First-principles data

Within ωB97M-V//r2SCAN+rVV10, the reaction O-H* + HfCp(NMe2)3 → O-Hf(C5H5)(NMe2)2* + HNMe2 (HfCp(NMe2)3 = (cyclopentadienyl)tris(dimethylamido)hafnium) at a full inhibitor layer of 1-octanethiol (bound by OctSH + OH* → C8H17S* + H2O; 4.2 per nm²), less one molecule per cell, on amorphous HfO2 with 6.7 OH per nm² (1.19 nm² cell) (remark: not checked against measurements; a surface atom is drawn up, over an unknown barrier; one patch of a glass that a learned potential made; the top may be a constrained point on the way into the layer) is found to have a transition-state energy (relative to the separated reactants) of 1.09 eV and a shift of the transition-state energy by the inhibitor (inhibited less uninhibited surface, each at its best site) of 2.90 eV.
Within HSE06-D3(BJ)//r2SCAN+rVV10, the reaction O-H* + HfCl4 → O-HfCl3* + HCl at a full inhibitor layer of (dimethylamino)trimethylsilane (bound by SiMe3(NMe2) + H* → SiC3H9* + C2H7N; 2.8 per nm²), less one molecule per cell, on hydroxyl-covered wurtzite ZnO(0001) (bridging OH coverage 5.6 nm⁻²) (A = 1.44 nm² per cell) (remark: not checked against measurements; from a constrained structure, not a true saddle; the polar slab has an unscreened field; the products lie above the transition state) is found to have a transition-state energy (relative to the separated reactants) of -3.03 eV and a shift of the transition-state energy by the inhibitor (inhibited less uninhibited surface, each at its best site) of 0.10 eV.